When an I atom (bonded to Si) of intact adsorbed SiH2I2 on hydroxylated monoclinic ZrO2 (-111) facet with 4.5 μ-OH groups per nm² (coverage 0.75 per nm²) is calculated with HSE06 ΔSCF on r²SCAN+rVV10 geometries (remark: not checked against measurements; at best metastable, as a reacted form is lower; a bond of the surface opens), the I 3d5/2 XPS chemical shift referenced to the I atom bonded to Si in the free SiH2I2 molecule is -3.36 eV.
When an I atom (bonded to Ga; one of 3 alike) of gaseous gallium triiodide (GaI3) (isolated molecule) is calculated with all-electron r²SCAN ΔSCF on r²SCAN+rVV10 geometries (remark: its lab check passed, but lacked some of these elements), the I 3d5/2 XPS chemical shift referenced to the I atom bonded to H in the free HI molecule is -0.98 eV.
When an I atom (bonded to Si) of intact adsorbed SiI4 on O-precovered Ru(0001) (0.25 ML, hcp sites, 2×2) (coverage 0.99 per nm²) is calculated with PBEsol ΔSCF on r²SCAN+rVV10 geometries (remark: not checked against measurements; at best metastable, as a reacted form is lower; a charge-transfer final state, so the main line may lie higher), the BE(I 3d5/2) + Φ(adsorbate-free surface) − BE(I 3d5/2, I bonded to Si in SiI4 gas) is -1.94 eV.